Computed values

crystal, space group, theory, "energy of mixing ΔE_mix (reference states: NaLiTa₂O₆ and NaLiNb₂O₆, both in space group R3) [meV per atom]"
ordered Na₀.₅Li₀.₅Ta₀.₅Nb₀.₅O₃, R3, MACE-MPA-0 (machine-learned potential), -0.748